Hf3Nb3Pd4Al6 (Amm2) by DFT (r2SCAN) -> mean distance from Nb to its 12 nearest neighbours 2.901 Å